Simulation summary

amorphous Si$_{3}$N$_{4}$ with 4.3×10¹⁴ cm⁻² NH$_{2}$ and 4.3×10¹⁴ cm⁻² NH, bis(ethylcyclopentadienyl)ruthenium adsorbed on a full inhibitor layer of trichloro(propyl)silane (bound by Si(nPr)Cl3 + H* → SiC3H7Cl2* + HCl; 2.6 per nm²), less one molecule per cell,, surface cell area 1.16 nm², p = 10 Pa by transition-state theory on r2SCAN+rVV10 (remark: not checked against measurements; one patch of a glass that a learned potential made; the slab has a lower form; with estimated vibrations) → log10 of the equilibrium fractional coverage by the intact molecule at 250 °C, ignoring reactions -8.0
oxygen vacancy near the a-HfO$_{2}$/a-InGa$_{3}$Zn$_{2}$O$_{8}$ interface, d = 2.5 Å from interface 1 into a-InGa$_{3}$Zn$_{2}$O$_{8}$, first shell 2 Ga / 1 In, E$_{F}$ = E$_{V}$ (a-InGa$_{3}$Zn$_{2}$O$_{8}$), μ ref. O$_{2}$ molecule by HISS (remark: one site in one model; includes a wider rearrangement of the stack; a lower structure may be missing; not checked against measurements) → formation energy for a defect charge of +2 -3.35 eV
Al vacancy in the (110) surface of fcc Al, larger periodic cell containing 160 sites, ideal bulk-truncated surface by PBEsol (remark: not checked against measurements; this ideal face wouldn't be stable in equilibrium) → ΔE$_{f}$ (bulk reference) 0.24 eV
one Li atom on a free-standing octahedral (1T) SnS$_{2}$ monolayer missing one S atom from the upper face and a nearest S atom from the lower face, at the top of the penetration barrier by r2SCAN+rVV10 → distance from the sheet's mid-plane 0.02 Å, net atomic charge of Li from Bader analysis 0.86 e, Hirshfeld spin moment of Li 0.01 Bohr magnetons, net spin moment 1 Bohr magnetons, shortest lithium–sulfur distance 2.27 Å, shortest lithium–tin distance 2.53 Å
H at an interstitial site in amorphous In-Zn oxide (In:Zn = 1:5 at. ratio), independent structural model 5 with 150 atoms by r2SCAN (remark: a learned potential made the glass; not checked against measurements; the RPA puts such levels lower in energy; the trap may ionise in a larger cell) → energy separation E$_{C}$ − E$_{T}$ for the +1/-1 transition between the lowest-energy sites of the two charge states -0.91 eV
monoclinic HfO$_{2}$ (P2$_{1}$/c, #14), pair made of the H interstitial and N incorporated on the O sublattice, charge +2, on the O site with 3 Hf at 2.04 to 2.14 Å, atom: N with 1 H at 1.02 Å, 1 O at 1.49 Å and 2 Hf at 2.17 to 2.27 Å, part of the defect by HSE06 ΔSCF on r2SCAN geometries (remark: such values missed their lab check) → N 1s XPS chemical shift vs. N on the O site (q = -1) 4.82 eV
Si (Fd$\bar{3}$m, #227), 1/2[1$\bar{1}$0](111) slip, on the shuffle plane, hole density n$_{h}$ = 10×10²⁰ /cm³ (free carriers) by LDA on r2SCAN geometries (remark: not checked against measurements) → γ$_{us}$ (normal and lateral relaxation) 1375 mJ/m²
reactant complex of the gas-phase reaction Al(CH3CH(CH3)O)(CH3)2 + SiH(NH2)3 → AlH(CH3)2 + Si(NH2)3(OCH(CH3)2), singlet; second reactant: a molecular model of a hydride on nitride; surface modeled: silicon nitride by ωB97X-D3(BJ) → length of the Al–O bond that is cleaved in the reaction 1.76 Å, MBO of the Al–O bond that breaks in the reaction 0.89, length of the Si–H bond that is cleaved in the reaction 1.48 Å, MBO of the Si–H bond that breaks in the reaction 0.97, Al–H distance (bond formed in the reaction) 3.27 Å, MBO(Al–H) for the bond formed during the reaction 0.00
one Mo atom on freestanding single-layer h-BN with an isolated B monovacancy by HSE06+rVV10 on r2SCAN+rVV10 geometries (remark: the same calculation in r2SCAN+rVV10 missed its lab check) → binding strength at the deepest site, measured from the isolated atom (positive if bound) 9.55 eV, energy at the penetration transition state, referenced to the free atom -7.36 eV, energy change from an adatom on the pristine sheet to the most stable site -9.32 eV, ΔE$_{TS}$ for passing through the sheet (ref. adatom on pristine sheet) -7.13 eV
stack of monoclinic HfO2(001) on amorphous SiO2, interface index 1 by HSE06 (remark: one small model of the interface; this method missed its lab check) → valence band offset (VBM of monoclinic HfO2 less that of amorphous SiO2) 0.54 eV, conduction band offset (CBM of amorphous SiO2 less that of monoclinic HfO2) 1.25 eV
amorphous In-Ga-Zn-O (In:Ga:Zn = 1:1:2), O atom (of a hydroxyl; neighbours Zn at 2.09 Å (which has 4 O), In at 2.32 Å (5 O); H at 0.975 Å; 0.98 Å from the defect) at an O vacancy holding two H (charge +2; as one H on metal and a hydroxyl; the missing O was bonded to 3 In and 1 Zn; nearest metals Zn at 1.9 Å, In at 2.0 Å, In at 2.3 Å, In at 2.9 Å and Zn at 3.7 Å) by r2SCAN (remark: not checked against measurements; a learned potential made the glass; without the cell's charged background, about 0.2 eV higher per unit of positive charge; with the core hole its sign may differ) → initial-state chemical shift of the O 1s binding energy from its mean in the defect-free film 0.92 eV, initial-state O 1s core-level binding energy shift relative to the same atom in the defect-free structure 0.95 eV
amorphous Al$_{2}$O$_{3}$ with 7.2 F/nm², reaction Al* + 3 F* + 3 Hhfac(g) → Al vacancy + Al(hfac)3(g) + 3 HF(g) at a top Al atom (originally bonded to 2 O and 2 F), lateral cell area of 1.11 nm² by HSE06-D3(BJ)//r2SCAN+rVV10 (remark: r2SCAN+rVV10 missed its lab check on which materials etch; one patch of a glass that a learned potential made; the surface is metastable, as it has a lower form) → ΔE$_{rxn}$ per atom removed (overall reaction) 1.75 eV